Computed values

[r²SCAN+rVV10 with HSE06 band edges] alpha-antimony(III) telluride, gold replacing antimony, each chemical potential set to the energy per atom of the pure element (remark: an unsure finite-size correction; not checked against measurements): E_form (E_F at midgap) = 0.14 eV, lowest-formation-energy charge state at midgap = -2 e
[rev-vdW-DF2//r²SCAN+rVV10] β-Si3N4(0001) surface with NH2 and NH densities of 6.0 and 6.0 per nm², after 0.7 HF per nm² were adsorbed, removal of one surface atom as NH3(g), 1.50 nm² surface cell (remark: not checked against measurements; an upper bound): E_rem, lowest value among the sites found, any ligands sourced from the surface = 0.22 eV
[rev-vdW-DF2] Ir(CH3C(O)CHC(CH2)O)(CO)2 adsorbate on the Ir(100) slab: longest Ir-C bond length in the adsorbate = 2.06 Å
[r²SCAN+rVV10] amorphous SrTiO3, reaction Sr-O + NH3 → Sr-NH2 + H-O of one molecule with one Sr-O bond, at one 2.5 Å bond picked as typical, with the attacked Sr bonded to 8 O, and the leaving O to 1 Ti and 3 Sr at angles of 94°, 106° and 114° to the bond (remark: barely checked against measurements; a learned potential made the glass; other bonds change too; probably about 0.2 eV too low, to judge by coupled cluster on molecules; the search is unsure in glasses with a metal): transition-state energy relative to the gas-phase molecule and pristine glass = 1.50 eV, activation barrier ΔE‡ referenced to the molecule's most stable precursor state at the bond = 0.79 eV
[HSE06 on r²SCAN geometries] a-InGaZnO4 (low density, 5.24 g/cc), In atom (bonded to 5 O; 3.43 Å from the defect) at an O vacancy with one H 4.2 Å away (charge -1; as H on metal; the missing O was bonded to 2 In and 1 Zn; the metals nearest to the vacant site are In at 1.6 Å, In at 1.8 Å, Zn at 2.2 Å, Zn at 2.6 Å and In at 3.4 Å) (remark: such values missed their lab check, which had only other elements; a learned potential made the glass; metals trap two of the electrons, and in HSE06 such forms are almost never as stable as charge +1): quadrupole coupling constant C_Q of ¹¹⁵In = 110 MHz
[ωB97M-V//PBE0-D3(BJ)] gas-phase reaction Cu(nacnac)(PF3) → Cu(nacnac) + PF3, nacnac: N,N'-dimethyl-2,4-pentanediiminato (remark: this method missed its lab check): ΔG_r at 500 K and 1 bar = 30 kJ/mol, ΔG_r at 700 K and 1 bar = -5 kJ/mol
[optB88-vdW//rev-vdW-DF2] the reaction Al(MeCp)(CH3)* → Al(MeCp)* + CH3* on Al-terminated D023-ZrAl3(110) (remark: this method puts whole depositions too far uphill): surface reaction energy ΔE, each adsorbate in its own cell = -0.05 eV
[r2SCAN] amorphous Ga-Zn oxide (Ga:Zn = 2:1), O atom (bonded to 3 Ga; 3.41 Å from the defect) at interstitial H (charge -1; as a hydroxyl; nearest metals Ga at 2.4 Å, Ga at 2.4 Å, Ga at 2.7 Å, Zn at 2.8 Å and Ga at 3.1 Å) (remark: not checked against measurements; a learned potential made the glass; metals trap two of the electrons; includes a lasting rearrangement of the glass; without the cell's charged background, about 0.2 eV higher per unit of positive charge; with the core hole its sign may differ): initial-state O 1s core-level shift (CLS) from the mean O binding energy in the defect-free film = 0.04 eV, initial-state O 1s core-level shift (CLS) from the same atom's binding energy in the pristine structure = -0.28 eV
[harmonic transition-state theory on r²SCAN+rVV10//rev-vdW-DF2] Ru(dmpd)2(ads) → Ru(CH3C(CH)CHC(CH2)CH3)(dmpd)(ads) + H(ads) on Ru(0001) bearing 7.5 NH per square nanometre, 1.59 nm² cell, dmpd: 2,4-dimethylpentadienyl (remark: the same calculation in rev-vdW-DF2 missed its lab check on clean surfaces' barriers; the layer has a lower arrangement that the search missed; may be too fast, as any rise to the separated fragments isn't counted): log10 of the rate constant of the forward reaction in s⁻¹ at 200 °C = 11.6, log10 of the rate constant of the forward reaction in s⁻¹ at 300 °C = 11.7, log10 of the rate constant of the forward reaction in s⁻¹ at 400 °C = 11.9, log10 of the reactive sticking coefficient at 300 °C, neglecting site blocking by the layer = -1.1
[HSE06] C_i near the nitrided SiO2/4H-SiC(11-20) interface, interface 2, 0.1 Å into a-SiO2, bonds to 1 H + 1 N + 1 Si (q = +2) and to 1 O + 2 Si (q = -2) (remark: one site in one model; its rebonding leaves an atom further out short of a bond; this method missed its lab check): C-13 A_iso for the atom with the most unpaired spin in the -1 charge state = 75.8 MHz
[rev-vdW-DF2 on r²SCAN+rVV10 geometries] porous OSG (SiCOH) with CH3/Si = 2/3 (Si27C18O45H54 cell), reaction Si-O + CH3OH → Si-OCH3 + H-O of one molecule with one Si-O bond, for one representative 1.62 Å Si–O bond, attacked Si coordinated by 3 O and 1 C, leaving O by 2 Si, Si–O–Si angle 150° (remark: not checked against measurements; the glass is a bond-switching model): pre-reaction complex (PRC) formation energy from the free gas molecule and the empty glass host = -0.38 eV
[ωB97M-V/SMD//B3LYP-D4] aqueous cleavage of the Ge-O bond of Ge(GeH3)3-OGeH3 (a cluster model of germanium's native oxide) by F⁻, extra explicit waters: 3, etchant: 1 M, mechanism: associative (remark: this method missed its lab check; the change with temperature is unreliable; rough, as its top isn't a saddle): Gibbs free energy of activation ΔG‡ at 80 °C for the greatest climb from the reactants or any previously reached minimum = 96.0 kJ/mol, common logarithm of the transition-state theory (TST) rate per bond per second in 1 molar etchant at 80 °C = -1.3
[G0W0@ωB97X-D3(BJ)//ωB97X-D3(BJ)] gaseous Me2SO2, name: dimethyl sulfone (remark: not checked against measurements): ionization energy of occupied level 12, counted from the highest, degenerate levels grouped = 24.3 eV, ionization energy of occupied level 13, counted from the highest, degenerate levels grouped = 25.5 eV, ionization energy of occupied level 14, counted from the highest, degenerate levels grouped = 31.1 eV, ionization energy of occupied level 15, counted from the highest, degenerate levels grouped = 33.9 eV
[r²SCAN+rVV10] m-Hf0.5Zr0.5O2 (-111) slab in vacuum (P21/c, 6 cation layers), alternating Hf and Zr planes, 2 H2O adsorbed per 44 Å² cell on each surface (remark: the same calculation in HSE06 missed its lab check; sensitive to the arrangement of H; the k-mesh can miss a band edge): ionization energy from the bulk VBM at the surface with the higher vacuum level = 6.59 eV, IE from the bulk valence band edge (lower-E_vac face) = 6.55 eV
[r²SCAN+rVV10] Mg/Ti co-doped rocksalt Al0.67Sc0.33N with 4.17% Mg and 4.17% Ti on the cation sites, 0 GPa, Al28Sc16Ti2Mg2N48 quasirandom supercell, single configuration (remark: this method missed its lab check): energy relative to the wurtzite-type (B4) structure = 59.4 meV per formula unit
[PW6B95-D3(BJ)//ωB97X-D3(BJ)] exit-channel complex of the gas-phase WOF4 + SiH2I2 → WOF3I + SiH2FI ligand exchange, spin singlet (remark: not checked against measurements): enthalpy relative to the separated reactants at 298 K = -51.1 kJ/mol